DFT-r2SCAN run on V2Re [P42/mnm] finished: average volume per atom = 14 Å3/atom
DFT-r2SCAN run on Ce4NiSb4 [P-43m] (remark: the magnetic order is undecided) finished: largest atom-resolved magnetic moment = 0.96 Bohr magnetons, saturation magnetization = 0.16 T, magnitude of the spin polarization at the Fermi level = 83 %, E(lowest non-FM order) − E(FM) = 0.0 meV per magnetic atom
DFT-r2SCAN run on Ni4AsTe7 (0001) surface [P3m1], slab: large finished: adsorption energy E_ads of H at the r2SCAN level = 0.27 eV, r²SCAN adsorption energy of CO = -0.04 eV, difference in adsorption energy (H minus CO) at the r2SCAN level = 0.31 eV
DFT-HSE06 run on Na2Ba3HgPo2Te2 [P4/nmm] finished: calculated band gap = 1.6 eV
HSEsol run on SrPH [P21/m] finished: average volume per atom = 20 Å3/atom
DFT-r2SCAN run on Ni2Pt (001) surface [P4/mmm], slab: large finished: r²SCAN adsorption energy of H2O = -0.50 eV
r2SCAN+rVV10 run on Mg2Hg8SeS9 [P-4m2] finished: average volume per atom = 25 Å3/atom
DFT-r2SCAN run on LaIr2Zn2 [P4/mmm] finished: average volume per atom = 19 Å3/atom
DFT-PBEsol run on BaFe4B4 [P42/n] finished: net magnetic moment μ = 0.0 μB/atom
DFT-r2SCAN run on TlAgZn14S16 [Cm], (21-2) surface finished: surface energy σ = 0.5 J/m^2
r2SCAN+rVV10 run on B2TeF6 [C2] finished: G-modulus = 7 GPa, Young's modulus = 17 GPa
DFT-r2SCAN run on ZrPdAgAu (010) surface [Pmn21] (remark: on (010), with the saddle 0.07 eV below the gas) finished: DFT-r2SCAN reaction barrier for H2 dissociation starting from the free molecule and clean surface = 0 eV
DFT-r2SCAN run on MgRu2ZnSi2 [P-4m2] finished: theoretical density = 7.21 g/cc, E_hull (compound itself excluded from the hull) = 159 meV/atom, atomization energy per atom = 4.53 eV/atom, density of states at the Fermi energy = 0.21 per eV per atom
r2SCAN+D4 run on Au4Bi2Sb3 [P63/mmc] finished: E_f = 0.0 eV/atom
r2SCAN, quasi-harmonic to first order run on Li4WO5 [P-1] finished: r2SCAN-calculated average linear thermal expansivity at T = 300 K = 25.8 ×10⁻⁶ K⁻¹, Grüneisen γ (300 K, r²SCAN) = 1.86, α_V B_T (300 K, r²SCAN) = 6.40 MPa/K
DFT-r2SCAN run on La8Sc7HfO24 [P-1] finished: E_f = -3.8 eV/atom
RPBE run on η2-CuAl (20-1) surface [C2/m] finished: work function = 4.1 eV
DFT-r2SCAN run on LaSiAsO6 [P312] finished: E_f = -2.6 eV/atom
r2SCAN+rVV10 run on tin sesquiselenide [R-3m] finished: theoretical density = 6.06 g/cc, E_hull (compound itself excluded from the hull) = 27 meV/atom, atomization energy per atom = 3.44 eV/atom, density of states at the Fermi energy = 0.30 per eV per atom
DFT-PBEsol run on Sr8Cu4(NO4)(AsO4)7 [Pm] finished: E_f = -1.8 eV/atom
DFT-HSE06 run on BePtBr6 [P-1] finished: calculated lowest direct bandgap = 2.17 eV, calculated E_gap with SO coupling = 2.05 eV
HSE06 with spin-orbit coupling run on GeSi3 [P-4m2] finished: ΔE_g (smallest vertical gap minus band gap, HSE06 with SOC) = 0.28 eV, HSE06 band gap reduction due to spin-orbit coupling = 0.04 eV
RPBE run on SrCaLaIn5As6 (11-20) surface [P3m1] finished: N adsorption energy (RPBE) = 0.30 eV
DFT-HSE06 run on Os5As4S6 [P21/c] finished: calculated band gap = 0.8 eV